Computed values

At the r2SCAN+rVV10 level, PaRbTe2 [R-3m, #166] shows a states at Fermi level with spin-orbit coupling of 0.48 per eV per atom.